DFT results

Formula; Symmetry; System; Functional; Result
MgHg2Cd2Te5; I-4m2; (1110) surface, ending in MgHg2Cd2Te5 over MgHg2Cd2Te5, from the bulk band edges; HSE06; electron affinity 4.51 eV
CeMn2Si2; I4/mmm; (103) surface, ending in Mn over Si; r2SCAN; outer atoms move out from slab middle (Mn) -0.17 Å